Simulation summary

When L12 InPt3 is calculated with revPBE, the calculated band gap is 0.00 eV. As measured, InPt3 (Pm-3m) has a band gap of 0 eV (Cu3Au type, a metal, no gap).
When beta-CuCl (+3% (0001) biaxial strain) is calculated with r2SCAN, the calculated band gap is 1.00 eV. In the lab, unstrained CuCl (zincblende, F-43m) shows a band gap of 3.4 eV.
When a 2D sheet of PtSe2 (isotropic in-plane strain of +2.4%) is calculated with HSE06 (remark: doubtful: the k-points may have missed a band edge, or a crossing of bands), the calculated band gap is 1.80 eV.
When Ag2SeBr6 (Fm-3m, no. 225) is calculated with HSE06@PBE, the calculated band gap is 1.89 eV.
When 3R-WS2 (R3m, no. 160) ((0001) plane strained biaxially by -4.5%, remaining dimensions unchanged) is calculated with PBE, the calculated band gap is 0.88 eV. In the lab, unstrained WS2 (3R, R3m) shows an optical gap of 2.07 eV.
We ran PBE0@PBE on Mg2H2GeO5 (Imm2) and found that its calculated band gap is 6.33 eV.
We ran LDA on GeHf3O8 (C2, no. 5) and found that its calculated band gap is 4.47 eV.
When a 2D sheet of Sn3ZrS8 (isotropic in-plane strain of -2.4%) is calculated with HSE06, the calculated band gap is 1.61 eV.
We ran HSE06@PBE on SnSi2Ge3 (Cc) (-0.75% biaxial strain in the (001) plane) and found that its calculated band gap is 0.93 eV.
We ran PBE+D3(BJ) on FePSe3 (R-3, no. 148) (-0.5% (0001) biaxial strain) (remark: doubtful) and found that its calculated band gap is 0.00 eV. Measurements on unstrained FePSe3 (rhombohedral, R-3) find an optical gap of 1.3 eV.
When Zn4PbS5 (I-4m2, no. 119) (constrained to the CdZn4S5 lattice) is calculated with B3LYP, the calculated band gap is 2.39 eV.
When a 2D sheet of ordered PbS0.5Se0.5 (isotropic in-plane strain of +1%) is calculated with HSE06, the calculated band gap is 1.88 eV.
We ran PBE0 on ZrSiC2 (R3m, no. 160) (constrained to the TiSiC2 lattice) and found that its calculated band gap is 2.31 eV.
We ran r2SCAN on MnSbS2Br (C2/m) (no spin) and found that its calculated band gap is 0.00 eV.
We ran PBE on BC2N (Pmm2, no. 25) ((100) plane strained biaxially by -2.25%, remaining dimensions unchanged) and found that its calculated band gap is 1.76 eV. Experiment gives unstrained BC2N (phase not stated) a band gap of 2.0 eV.
We ran r2SCAN0 on ordered Zr0.75Ti0.25Se2 (Pmm2, no. 25) and found that its calculated band gap is 2.04 eV.